At the GGA-PBEsol level, Hf4BC3 [Pm-3m] shows a polycrystalline Poisson's ratio ν (Hill average) of 0.217, a vL (polycrystal) of 5.992 km s⁻¹, a polycrystalline shear wave velocity of 3.601 km s⁻¹ and a Debye temperature ΘD from the average sound velocity of 510.5 K.
According to r²SCAN, cubic TiIrCu4 [F-43m] has a polycrystalline Poisson's ratio ν (Hill average) of 0.349, a vL (polycrystal) of 5.156 km s⁻¹, a polycrystalline shear wave velocity of 2.482 km s⁻¹ and a Debye temperature ΘD from the average sound velocity of 358.6 K.
At the rev-vdW-DF2 level, monoclinic Se2F [C2/m] shows a polycrystalline Poisson's ratio ν (Hill average) of 0.310.
At the GGA-PBEsol level, cubic Nb6NiPt [Pm-3] shows a polycrystalline Poisson's ratio ν (Hill average) of 0.317, a vL (polycrystal) of 5.650 km s⁻¹, a polycrystalline shear wave velocity of 2.922 km s⁻¹ and a Debye temperature ΘD from the average sound velocity of 383.0 K.
Experiment gives Nb3Au (Pm-3n) a Debye temperature of 280 K (A15, calorimetric). At the r²SCAN level, A15 Nb3Au shows a polycrystalline Poisson's ratio ν (Hill average) of 0.347, a vL (polycrystal) of 5.018 km s⁻¹, a polycrystalline shear wave velocity of 2.426 km s⁻¹ and a Debye temperature ΘD from the average sound velocity of 311.2 K.
According to r²SCAN, cubic ZrAu3S4 [P-43m] has a polycrystalline Poisson's ratio ν (Hill average) of 0.305 and a vL (polycrystal) of 2.657 km s⁻¹.
At the LDA level, NaBaHgSb [F-43m] shows a polycrystalline Poisson's ratio ν (Hill average) of 0.343, a vL (polycrystal) of 2.913 km s⁻¹, a polycrystalline shear wave velocity of 1.425 km s⁻¹ and a Debye temperature ΘD from the average sound velocity of 154.1 K.
According to GGA-PBEsol, cubic CaTiIrAl [F-43m] has a polycrystalline Poisson's ratio ν (Hill average) of 0.328, a vL (polycrystal) of 5.090 km s⁻¹, a polycrystalline shear wave velocity of 2.577 km s⁻¹ and a Debye temperature ΘD from the average sound velocity of 337.6 K.
According to HSE, cubic HfNi4Au [F-43m] has a polycrystalline Poisson's ratio ν (Hill average) of 0.297, a vL (polycrystal) of 5.006 km s⁻¹, a polycrystalline shear wave velocity of 2.690 km s⁻¹ and a Debye temperature ΘD from the average sound velocity of 381.8 K.
According to GGA-PBEsol, cubic Ba3SrPo4 [Pm-3m] has a polycrystalline Poisson's ratio ν (Hill average) of 0.264, a vL (polycrystal) of 2.824 km s⁻¹, a polycrystalline shear wave velocity of 1.598 km s⁻¹ and a Debye temperature ΘD from the average sound velocity of 151.0 K.
At the r²SCAN level, cubic Li2Ti3VO8 [P4332] (remark: not the ground state) shows a polycrystalline Poisson's ratio ν (Hill average) of 0.267, a vL (polycrystal) of 7.743 km s⁻¹, a polycrystalline shear wave velocity of 4.368 km s⁻¹ and a Debye temperature ΘD from the average sound velocity of 662.2 K.
According to GGA-PBEsol, cubic La2Zr2S7 [Fd-3m] has a polycrystalline Poisson's ratio ν (Hill average) of 0.325, a vL (polycrystal) of 5.346 km s⁻¹, a polycrystalline shear wave velocity of 2.720 km s⁻¹ and a Debye temperature ΘD from the average sound velocity of 314.4 K.
According to r²SCAN, CaZrIrAl [F-43m] has a polycrystalline Poisson's ratio ν (Hill average) of 0.327, a vL (polycrystal) of 4.913 km s⁻¹, a polycrystalline shear wave velocity of 2.490 km s⁻¹ and a Debye temperature ΘD from the average sound velocity of 316.2 K.
At the GGA-PBEsol level, cubic Pd7Al [Fm-3m] shows a polycrystalline Poisson's ratio ν (Hill average) of 0.359, a vL (polycrystal) of 5.034 km s⁻¹, a polycrystalline shear wave velocity of 2.362 km s⁻¹ and a Debye temperature ΘD from the average sound velocity of 325.3 K.
At the GGA-PBEsol level, AgNi4Sn [F-43m] shows a polycrystalline Poisson's ratio ν (Hill average) of 0.379, a vL (polycrystal) of 4.790 km s⁻¹, a polycrystalline shear wave velocity of 2.115 km s⁻¹ and a Debye temperature ΘD from the average sound velocity of 302.7 K.
According to GGA-PBEsol, cubic Ti3Sn [Pm-3m] has a polycrystalline Poisson's ratio ν (Hill average) of 0.365.
At the GGA-PBEsol level, cubic WIrCu4 [F-43m] shows a polycrystalline Poisson's ratio ν (Hill average) of 0.315, a vL (polycrystal) of 5.245 km s⁻¹, a polycrystalline shear wave velocity of 2.725 km s⁻¹ and a Debye temperature ΘD from the average sound velocity of 395.1 K.
At the GGA-PBEsol level, cubic perovskite TlNiF3 [Pm-3m] (remark: not the ground state) shows a polycrystalline Poisson's ratio ν (Hill average) of 0.321, a vL (polycrystal) of 4.179 km s⁻¹, a polycrystalline shear wave velocity of 2.146 km s⁻¹ and a Debye temperature ΘD from the average sound velocity of 300.6 K.
At the GGA-PBEsol level, cubic Cr3Mo5 [Im-3m] shows a polycrystalline Poisson's ratio ν (Hill average) of 0.311, a vL (polycrystal) of 6.759 km s⁻¹, a polycrystalline shear wave velocity of 3.538 km s⁻¹ and a Debye temperature ΘD from the average sound velocity of 490.6 K.
At the LDA level, cubic LiVPtCd [F-43m] shows a polycrystalline Poisson's ratio ν (Hill average) of 0.349, a vL (polycrystal) of 4.591 km s⁻¹, a polycrystalline shear wave velocity of 2.211 km s⁻¹ and a Debye temperature ΘD from the average sound velocity of 305.2 K.
Experiment gives CsCl (CsCl structure, Pm-3m) a transverse speed of sound of 1.585 km/s (polycrystal, derived from elastic constants and density, VRH average). Experiment gives CsCl (CsCl type, Pm-3m) a Poisson's ratio of 0.266 (298 K, Hill average from single-crystal constants, ultrasonic pulse), a longitudinal speed of sound of 2.809 km/s (298 K, Hill average from single-crystal constants, ultrasonic pulse) and a Debye temperature of 174 K (calorimetric). According to WC, B1 CsCl has a polycrystalline Poisson's ratio ν (Hill average) of 0.297, a vL (polycrystal) of 2.582 km s⁻¹, a polycrystalline shear wave velocity of 1.387 km s⁻¹ and a Debye temperature ΘD from the average sound velocity of 133.5 K.
According to HSE, cubic Cs3SO4H [P-43m] has a polycrystalline Poisson's ratio ν (Hill average) of 0.263, a vL (polycrystal) of 2.953 km s⁻¹, a polycrystalline shear wave velocity of 1.675 km s⁻¹ and a Debye temperature ΘD from the average sound velocity of 191.9 K.
According to GGA-PBEsol, NbRh3B [Pm-3m] has a polycrystalline Poisson's ratio ν (Hill average) of 0.378, a vL (polycrystal) of 5.834 km s⁻¹, a polycrystalline shear wave velocity of 2.583 km s⁻¹ and a Debye temperature ΘD from the average sound velocity of 366.2 K.
According to GGA-PBEsol, orthorhombic NiAg [Pmma] has a polycrystalline Poisson's ratio ν (Hill average) of 0.384, a vL (polycrystal) of 4.545 km s⁻¹, a polycrystalline shear wave velocity of 1.972 km s⁻¹ and a Debye temperature ΘD from the average sound velocity of 278.6 K.
According to GGA-PBEsol, Zr6AlSnC2 [Fm-3m] has a polycrystalline Poisson's ratio ν (Hill average) of 0.329, a vL (polycrystal) of 5.809 km s⁻¹, a polycrystalline shear wave velocity of 2.932 km s⁻¹ and a Debye temperature ΘD from the average sound velocity of 372.0 K.
According to r²SCAN, KRuO3 [Pm-3m] has a polycrystalline Poisson's ratio ν (Hill average) of 0.264, a vL (polycrystal) of 7.899 km s⁻¹, a polycrystalline shear wave velocity of 4.470 km s⁻¹ and a Debye temperature ΘD from the average sound velocity of 654.1 K.
At the HSE level, cubic KNiCl3 [Pm-3m] (on the lattice of KHgCl3) shows a polycrystalline Poisson's ratio ν (Hill average) of 0.180, a vL (polycrystal) of 3.057 km s⁻¹, a polycrystalline shear wave velocity of 1.909 km s⁻¹ and a Debye temperature ΘD from the average sound velocity of 202.7 K.
According to vdW-DF2, cubic SrSnS3 [Pm-3m] has a polycrystalline Poisson's ratio ν (Hill average) of 0.297, a vL (polycrystal) of 4.504 km s⁻¹, a polycrystalline shear wave velocity of 2.420 km s⁻¹ and a Debye temperature ΘD from the average sound velocity of 262.6 K.
At the GGA-PBEsol level, cubic Pb4Po3Te [Pm-3m] shows a polycrystalline Poisson's ratio ν (Hill average) of 0.255, a vL (polycrystal) of 2.858 km s⁻¹, a polycrystalline shear wave velocity of 1.638 km s⁻¹ and a Debye temperature ΘD from the average sound velocity of 165.6 K.
At the r²SCAN level, cubic Cu2Se [Pn-3m] shows a polycrystalline Poisson's ratio ν (Hill average) of 0.494.
According to GGA-PBEsol, cubic TiNbCo6 [Fm-3m] has a polycrystalline Poisson's ratio ν (Hill average) of 0.273, a vL (polycrystal) of 6.866 km s⁻¹, a polycrystalline shear wave velocity of 3.838 km s⁻¹ and a Debye temperature ΘD from the average sound velocity of 568.0 K.
At the r²SCAN level, orthorhombic PbPtO3 [Cmcm] (remark: doubtful: two programs disagree under PBEsol) shows a polycrystalline Poisson's ratio ν (Hill average) of 0.319 and a vL (polycrystal) of 4.106 km s⁻¹.